First-principles data

Task: estimate the WC result for a two-dimensional crystal of AsClSe.
Answer: valence band maximum below the vacuum level 5.71 eV

Q: What does WC give for pyrite-type N₂Si(1 1 0) (4.7 Å thick layer)?
A: The valence band maximum below the vacuum level is 5.11 eV.

Q: What does r²SCAN give for M-type gadolinium tantalate(1 1 0) (4.8 Å thick layer)?
A: The valence band maximum below the vacuum level is 5.30 eV.

Q: What does HSE06 give for a slab model of the (100) surface of barium magnesium fluoride Ba₂MgF₆ (roughly 8 angstroms thick, using the ordered phase's crystallographic axes, outermost fluorine atoms replaced by bromine)?
A: The valence band maximum below the vacuum level is 7.36 eV.